Computed values

r2SCAN+D3(BJ) run on tetragonal BeIn2SiN4 in I-42m finished: computed bandgap = 1.8 eV
N12-SX run on monoclinic InAl3P3As in Cm, (010) surface plane, 4.0 Å thick layer finished: computed bandgap = 2.9 eV